{"formula": "clean β-Si3N4(0001) slab", "case": "O atom (bonded to C, and to Si of the surface; accepting an H bond from O) of intact adsorbed acetylacetone (enol), coverage 0.67 per nm²", "xc": "PBEsol ΔSCF on r2SCAN+rVV10 geometries", "remark": "not checked against measurements; the surface is metastable, as it has a lower form; at best metastable, as a reacted form is lower", "chemical shift ΔEb of the O 1s photoelectron line against C-bonded O in acetylacetone vapour [eV]": 0.82}